{"compound": "Ca2Cu(AsO4)2·2H2O", "space_group": "P21/c", "method": "r2SCAN", "remark": "the magnetic order is undecided", "total magnetic moment per atom [μ_B/atom]": 0.05}
{"compound": "Mg3Ge2O5(OH)4", "space_group": "P31m", "method": "r2SCAN+rVV10", "total magnetic moment per atom [μ_B/atom]": 0.00}